Formula; Symmetry; Functional; Bulk modulus B [GPa]
Zr₂AgIn; P4/mmm; PET-MAD-S 1.6 (machine-learned potential); 94